DFT results

formula & case & theory & remark & result \\
\hline
the reaction Si2H6* → 2 SiH3* on Si-terminated IrSi(011) (axes b < a < c) precovered with 5.1 F per nm² & 1.57 nm² cell & harmonic transition-state theory on RPBE//rev-vdW-DF2 & only an estimate, as no saddle converged; further bonds break past the saddle & 300 °C reverse rate constant per site at unit coverages, log10(k/s⁻¹) -9.7 \\
elementary step CNH₂* → NH₂* + C* on the Al/Cu-terminated (101) surface of θ-CuAl₂ & - & harmonic transition-state theory on RPBE//rev-vdW-DF2 & the surface itself rearranges & 300 °C reverse rate constant per site at unit coverages, log10(k/s⁻¹) -1.2 \\
SiHCl₃* → SiHCl₂* + Cl* on the Si-terminated NbSi₂(101̄2) surface with 3.9 N(CH₃)₂/nm² preadsorbed & slab cell with a surface area of 1.53 nm² & harmonic transition-state theory on optB88-vdW//rev-vdW-DF2 & the same calculation in rev-vdW-DF2 missed its lab check on clean surfaces' barriers; the surface itself rearranges; the layer rearranges into a higher form than its reference, and a lower one may exist; the barrier may be too low, as DFT didn't follow the whole path & 300 °C reverse rate constant per site at unit coverages, log10(k/s⁻¹) 1.2 \\
dissociation of adsorbed Mo(N(CH₃)₂)4(NH₃) into adsorbed Mo(N(CH₃)₂)4 and adsorbed NH₃ on Mo/N-terminated β-Mo₂N(001) & - & harmonic transition-state theory on rev-vdW-DF2 & this method missed its lab check on barriers; the program warned about an electronic state; the barrier may be far too high, as the path may not begin at the reactant's lowest pose; no saddle, as the path falls straight to the products; further bonds break past the saddle & 300 °C reverse rate constant per site at unit coverages, log10(k/s⁻¹) 0.9 \\
the reaction Ru(C6H6)(tmm)* → Ru(cyclo[CCHCHCHCHCH])(tmm)* + H* on Ru(0001) & tmm: trimethylenemethane & harmonic transition-state theory on optB88-vdW//rev-vdW-DF2 & the same calculation in rev-vdW-DF2 missed its lab check on barriers; an adsorbate's ring lies on the surface, and has nearly left its metal & 300 °C reverse rate constant per site at unit coverages, log10(k/s⁻¹) -18.8 \\
reaction Rh(MeCp)(chd)* → Rh(cyclo[CH2CHCHCHCHCH])(MeCp)* + H* on Rh(111) & chd: 1,3-cyclohexadiene & harmonic transition-state theory on rev-vdW-DF2 & this method missed its lab check on barriers; an adsorbate's ring lies on the surface, and has nearly left its metal & 300 °C reverse rate constant per site at unit coverages, log10(k/s⁻¹) -13.0 \\
reaction Si2H6* + Cl* → SiH3SiH2* + HCl* on Ru/Si-terminated CsCl-type RuSi(110) precovered with 7.2 Cl per nm² & slab cell with a surface area of 0.97 nm² & harmonic transition-state theory on rev-vdW-DF2 & this method missed its lab check on clean surfaces' barriers; an adsorbed state may be short-lived; the surface itself rearranges; an adsorbate has partly split; the barrier may be far too high, as the path may not begin at the reactant's lowest pose; the layer rearranges into a higher form than its reference, and a lower one may exist & 300 °C reverse rate constant per site at unit coverages, log10(k/s⁻¹) 5.1 \\
SiH₂Cl₂* → SiHCl₂* + H* elementary reaction on Si-terminated PtSi ((011) facet, axes b < a < c) with an Si precoverage of 15.8 per nm² & slab cell with a surface area of 1.58 nm² & harmonic transition-state theory on RPBE//rev-vdW-DF2 & the surface itself rearranges; the layer rearranges into a higher form than its reference, and a lower one may exist; the layer rearranges into a lower form than its reference; an adsorbed state may be short-lived; the search may have missed a lower arrangement of the layer & 300 °C reverse rate constant per site at unit coverages, log10(k/s⁻¹) -2.6 \\
SiBr₂N(CH₃)₂* dissociation to SiBrN(CH₃)₂* and Br* on C54-phase TiSi₂(131) with mixed Si/Ti termination (indexed with a < b < c) & - & harmonic transition-state theory on r²SCAN+rVV10//rev-vdW-DF2 & the same calculation in rev-vdW-DF2 missed its lab check on barriers; a pose with a barely broken bond is lower; the path may not begin at the reactant's pose & 300 °C reverse rate constant per site at unit coverages, log10(k/s⁻¹) 6.8 \\
the reaction Ir(EtCp)(cod)* + O* → Ir(cyclo[CH2CH2CHCHCH2CHCHCH])(EtCp)* + OH* on Ir(100) & cod: 1,5-cyclooctadiene & harmonic transition-state theory on r²SCAN+rVV10//rev-vdW-DF2 & the same calculation in rev-vdW-DF2 missed its lab check on barriers; an adsorbate's ring lies on the surface, and has nearly left its metal & 300 °C reverse rate constant per site at unit coverages, log10(k/s⁻¹) -24.8 \\
the reaction Ta(NH2)I5* → Ta(NH)I5* + H* on N-terminated ε-TaN(10-11) & - & harmonic transition-state theory on RPBE//rev-vdW-DF2 & a pose with a barely broken bond is lower; only an estimate, as no saddle converged & 300 °C reverse rate constant per site at unit coverages, log10(k/s⁻¹) 8.3 \\
the reaction Si2H6* → SiH3SiH2* + H* on Si-terminated CoSi2(111) precovered with 5.4 Co per nm² & 1.12 nm² cell & harmonic transition-state theory on r²SCAN+rVV10//rev-vdW-DF2 & the same calculation in rev-vdW-DF2 missed its lab check on clean surfaces' barriers; may include the slab's own magnetism; no saddle was found on the path; may be too fast, as any rise to the separated fragments isn't counted; a reactant or product has no intact minimum & 300 °C reverse rate constant per site at unit coverages, log10(k/s⁻¹) 5.4 \\
the reaction SiH3Cl* → SiH3* + Cl* on Si-terminated Mo3Si(110) precovered with 3.7 N(CH3)2 per nm² & 1.35 nm² cell & harmonic transition-state theory on optB88-vdW//rev-vdW-DF2 & the same calculation in rev-vdW-DF2 missed its lab check on clean surfaces' barriers; the layer rearranges into a higher form than its reference, and a lower one may exist; the search may have missed a lower arrangement of the layer & 300 °C reverse rate constant per site at unit coverages, log10(k/s⁻¹) 10.4; log₁₀ of the reaction probability per gas-surface collision at 300 °C, without blocking by the layer 0.0 \\
surface reaction Si₃H₈* → SiH₃SiH₂SiH₂* + H* on CoSi (100), Co/Si-terminated, carrying 1.9 Cp per nm² beforehand & slab cell with a surface area of 1.56 nm² & harmonic transition-state theory on optB88-vdW//rev-vdW-DF2 & the same calculation in rev-vdW-DF2 missed its lab check on clean surfaces' barriers; an adsorbate has partly split & 300 °C reverse rate constant per site at unit coverages, log10(k/s⁻¹) 7.8 \\